According to r2SCAN with HSE06 band edges, Ta incorporated on the W sublattice in orthorhombic W₂O₁₁P₂ in Pnma, No. 62 (4c position, (x, y, z) = (0.2, 0.25, 0.6), growth chemical potentials minimizing the defect's E_form) has a ΔH_f (E_F = E_VBM + E_g/2) of 2.05 eV.

According to r2SCAN+rVV10 with HSE06 band edges, Mn on In's site in AgIn2AsS2 in I-4m2 (in the growth that favours it most) has a ΔH_f (E_F = E_VBM + E_g/2) of 1.04 eV.

At the r2SCAN with HSE06 band edges level, W on Ta's site in SnTa2O6 in C2/c (in the growth that favours it most) shows a ΔH_f (E_F = E_VBM + E_g/2) of 0.13 eV.

According to r2SCAN with HSE06 band edges, W incorporated on the Nb sublattice in columbite Nb₂MgO₆ (in the growth regime where the defect forms most readily) (remark: further charges may be stable) has a ΔH_f (E_F = E_VBM + E_g/2) of -0.95 eV.

According to r2SCAN with HSE06 band edges, F incorporated on the O sublattice in baddeleyite-type TiO₂ in P2₁/c, No. 14 (crystallographic site 4e at (0.44, 0.18, 0.65), synthesis conditions most favoring the defect) (remark: further charges may be stable) has a ΔH_f (E_F = E_VBM + E_g/2) of -0.84 eV.

According to r2SCAN with HSE06 band edges, Pr incorporated on the Sr sublattice in double perovskite TaInSr₂O₆ (in the growth regime where the defect forms most readily) has a ΔH_f (E_F = E_VBM + E_g/2) of -0.45 eV.

At the r2SCAN with HSE06 band edges level, Sn incorporated on the Sb sublattice in monoclinic Sr₂Sb₂O₂Se₃ in C2/m, No. 12 (in the growth regime where the defect forms most readily) (remark: By its imaginary polar vibration the perfect crystal would distort at 0 K, and these numbers are for the undistorted form) shows a ΔH_f (E_F = E_VBM + E_g/2) of 0.04 eV.

According to r2SCAN with HSE06 band edges, a Si self-interstitial in barium tetragermanate-type BaSi₄O₉ in P321, No. 150 (in the growth regime where the defect forms most readily) has a ΔH_f (E_F = E_VBM + E_g/2) of 2.43 eV.